With BEEF-vdW, we obtain for Ga₃Cd₃Sb₃SeS₂ (#8) an enthalpy of formation of -0.4 eV atom⁻¹.

Calculations on RbLiBr2 (Immm) (+1.5% uniaxial strain along [100]) with DFT-PBEsol yield a calculated energy gap of 4.1 eV.